Calculated properties

HSE06 on r2SCAN geometries gives an O atom (bonded to 3 In and 1 Zn; 3.14 Å from the defect) at an O vacancy holding two H (charge +2; as one H on metal and a hydroxyl; the missing O was bonded to 1 In and 2 Ga; nearest metals Ga at 1.7 Å, In at 2.2 Å, Ga at 2.5 Å, Zn at 3.0 Å and Ga at 3.5 Å) in amorphous InGaZnO4 with a low mass density of 5.53 g cm⁻³ (remark: such values missed their lab check; a learned potential made the glass) a ¹⁷O quadrupole coupling C_Q (eQV_zz/h) of 1.80 MHz.